DFT results

Formula & Functional & Remark & Thermodynamic energy threshold E_thr at 0 K [eV] \\
\hline
the gas-phase dissociative ionization e⁻ + Pt(MeCp)HMe2 → Pt(MeCp)Me2⁺ + H + 2 e⁻ & B2GP-PLYP-D3(BJ)//ωB97X-D3(BJ) & not checked against measurements & 9.40 \\
gas-phase dissociative electron attachment e⁻ + BMe3(NHMe2) → BMe2(NHMe2) + CH3⁻ & ωB97M-V//ωB97X-D3(BJ) & not checked against measurements & 4.12 \\
gas-phase dissociative electron attachment e⁻ + Sc(NH2)(OiPr)2 → Sc(OiPr)2 + NH2⁻ & PBE0-D3(BJ)//ωB97X-D3(BJ) & not checked against measurements & 3.55 \\
dissociative electron capture by gaseous MoCl5(NiPr2) to give MoCl4(NiPr2) + Cl⁻ & r²SCAN-D4//ωB97X-D3(BJ) & not checked against measurements & -2.31 \\